DFT results

r2SCAN meta-GGA gives hexagonal Pr8CoGa3 [P63mc] (remark: metallic, and in good metals electrons carry most of the heat) a ratio of bulk modulus to shear modulus of 3.03, a longitudinal sound velocity of 3.06 km/s, a shear sound velocity of 1.46 km/s, an average sound speed v_avg of 1.65 km/s, a Θ_D of 161 K and a minimum lattice thermal conductivity of 0.36 W/mK.
r2SCAN meta-GGA gives monoclinic BiAl(BO3)2 [C2] a ratio of bulk modulus to shear modulus of 1.45, a longitudinal sound velocity of 3.61 km/s, a shear sound velocity of 2.16 km/s, an average sound speed v_avg of 2.39 km/s, a Θ_D of 299 K and a minimum lattice thermal conductivity of 0.78 W/mK.
r2SCAN meta-GGA predicts that CaPdGa2 [Cmcm] (remark: metallic, and in good metals electrons carry most of the heat) has a ratio of bulk modulus to shear modulus of 2.29, a longitudinal sound velocity of 4.14 km/s, a shear sound velocity of 2.18 km/s, an average sound speed v_avg of 2.43 km/s, a Θ_D of 272 K and a minimum lattice thermal conductivity of 0.66 W/mK.
r2SCAN+rVV10 gives La4SnSbO [Cmcm] (remark: metallic, and in good metals electrons carry most of the heat) a ratio of bulk modulus to shear modulus of 1.90, a longitudinal sound velocity of 3.98 km/s, a shear sound velocity of 2.21 km/s, an average sound speed v_avg of 2.46 km/s, a Θ_D of 238 K and a minimum lattice thermal conductivity of 0.49 W/mK.
r2SCAN meta-GGA gives tetragonal La2Ir4Ge3As [P-4m2] (remark: metallic, and in good metals electrons carry most of the heat) a ratio of bulk modulus to shear modulus of 2.45, a longitudinal sound velocity of 4.60 km/s, a shear sound velocity of 2.36 km/s, an average sound speed v_avg of 2.65 km/s, a Θ_D of 297 K and a minimum lattice thermal conductivity of 0.74 W/mK.
r2SCAN meta-GGA gives UOs2 [P63/mmc] (remark: metallic, and in good metals electrons carry most of the heat) a ratio of bulk modulus to shear modulus of 7.98, a longitudinal sound velocity of 3.72 km/s, a shear sound velocity of 1.22 km/s, an average sound speed v_avg of 1.39 km/s, a Θ_D of 158 K and a minimum lattice thermal conductivity of 0.50 W/mK.
r2SCAN meta-GGA gives Ta4CoNi [I422] (remark: metallic, and in good metals electrons carry most of the heat) a ratio of bulk modulus to shear modulus of 2.97, a longitudinal sound velocity of 4.74 km/s, a shear sound velocity of 2.28 km/s, an average sound speed v_avg of 2.57 km/s, a Θ_D of 308 K and a minimum lattice thermal conductivity of 0.84 W/mK.
r2SCAN+rVV10 gives Ba4TiP4 [P42/nmc] a ratio of bulk modulus to shear modulus of 2.35, a longitudinal sound velocity of 4.07 km/s, a shear sound velocity of 2.12 km/s, an average sound speed v_avg of 2.37 km/s, a Θ_D of 223 K and a minimum lattice thermal conductivity of 0.46 W/mK.
r2SCAN+U predicts that rhombohedral CaTiMo(PO4)3 [R3c] has a ratio of bulk modulus to shear modulus of 2.42, a longitudinal sound velocity of 7.78 km/s, a shear sound velocity of 4.02 km/s, an average sound speed v_avg of 4.50 km/s, a Θ_D of 565 K and a minimum lattice thermal conductivity of 1.6 W/mK.
r2SCAN meta-GGA gives tetragonal La2RuPt3Si4 [P-4m2] (remark: metallic, and in good metals electrons carry most of the heat) a ratio of bulk modulus to shear modulus of 1.92, a longitudinal sound velocity of 5.17 km/s, a shear sound velocity of 2.87 km/s, an average sound speed v_avg of 3.19 km/s, a Θ_D of 363 K and a minimum lattice thermal conductivity of 0.88 W/mK.
r2SCAN+rVV10 gives orthorhombic K2CaCdP2 [Ibam] a ratio of bulk modulus to shear modulus of 1.85, a longitudinal sound velocity of 4.24 km/s, a shear sound velocity of 2.37 km/s, an average sound speed v_avg of 2.64 km/s, a Θ_D of 259 K and a minimum lattice thermal conductivity of 0.54 W/mK.
r2SCAN meta-GGA predicts that orthorhombic Y3BS2 [Fddd] (remark: metallic, and in good metals electrons carry most of the heat) has a ratio of bulk modulus to shear modulus of 1.38, a longitudinal sound velocity of 6.18 km/s, a shear sound velocity of 3.75 km/s, an average sound speed v_avg of 4.14 km/s, a Θ_D of 448 K and a minimum lattice thermal conductivity of 1.0 W/mK.
r2SCAN meta-GGA gives orthorhombic Zr3GeAs2 [Immm] (remark: metallic, and in good metals electrons carry most of the heat) a ratio of bulk modulus to shear modulus of 1.77, a longitudinal sound velocity of 5.66 km/s, a shear sound velocity of 3.21 km/s, an average sound speed v_avg of 3.57 km/s, a Θ_D of 389 K and a minimum lattice thermal conductivity of 0.90 W/mK.
r2SCAN meta-GGA gives tetragonal V6MnFe [P4/mmm] (remark: metallic, and in good metals electrons carry most of the heat) a ratio of bulk modulus to shear modulus of 1.86, a longitudinal sound velocity of 5.74 km/s, a shear sound velocity of 3.21 km/s, an average sound speed v_avg of 3.57 km/s, a Θ_D of 456 K and a minimum lattice thermal conductivity of 1.2 W/mK.
r2SCAN+rVV10 predicts that Tl4SnTe3 [I4/mcm] has a ratio of bulk modulus to shear modulus of 1.85, a longitudinal sound velocity of 2.59 km/s, a shear sound velocity of 1.45 km/s, an average sound speed v_avg of 1.62 km/s, a Θ_D of 152 K and a minimum lattice thermal conductivity of 0.31 W/mK. Experiment gives it a Debye temperature of 118 K (polycrystal).
r2SCAN meta-GGA predicts that tetragonal ScRh4CuAl2 [P4/mmm] (remark: metallic, and in good metals electrons carry most of the heat) has a ratio of bulk modulus to shear modulus of 2.14, a longitudinal sound velocity of 6.06 km/s, a shear sound velocity of 3.25 km/s, an average sound speed v_avg of 3.63 km/s, a Θ_D of 450 K and a minimum lattice thermal conductivity of 1.2 W/mK.